Calculated properties

Within PBEsol, TiV2AlC2 in P63/mmc is found to have a bulk modulus of 200 GPa. ScTaS4 in P2/m was studied in r2SCAN+D3(BJ), where its bulk modulus equals 40 GPa.